Task: estimate the DFT-PBEsol result for monoclinic GaAlNi$_{2}$Na$_{4}$F$_{14}$ (space group C2/m, #12) (remark: not the ground state).
Answer: mass density 3.592 g/cm³, mean nearest-neighbour distance 1.961 Å, lattice parameter a 12.45 Å, b-axis lattice constant 7.078 Å, c lattice constant 7.389 Å and conventional-cell β 125.7 degrees

Q: What does rigid-ion Morse (force field) give for triclinic Sn$_{2}$GeSiO$_{8}$ (space group P$\bar{1}$, #2)?
A: The volume is 10.3 A^3/atom.

Task: estimate the DFT-PBEsol result for an orthorhombic InS(010) slab (thickness t = 21.4 Å).
Answer: γ$_{surf}$ 0.78 J m⁻²

Q: What does DFT (LDA) give for a neutral Al vacancy (next to 1 As and 3 P) in In2Al2PAs3 (space group R3m) (32-atom cell)?
A: The average outward relaxation of the first-neighbor shell around the defect is -0.540 Å and the maximum host-atom displacement is 2.084 Å.